DFT results

formula  case  functional  remark  harmonic vibrational wavenumber ν̃ [1/cm]  anharmonic vibrational frequency in the Morse approximation [1/cm]  ω_harm (D in place of H) [1/cm]
hydroxylated α-cristobalite SiO2(101) (single silanols, 4.9 OH/nm²)  band of the O-H stretch of OH bonded to Hf (the highest in wavenumber of 3 such; one mode per cell) at the reacting site after the step O-HfCl(OH)2* + H2O → O-Hf(OH)3* + HCl (earlier: HfCl4 binds at O-H and loses Cl as HCl, then H2O replaces the grafted group's Cl with OH, releasing HCl (twice)), 1.6 nm² cell  r²SCAN+rVV10  such values missed their lab check in r2SCAN+rVV10; the product may have lower forms  3928  3743  2864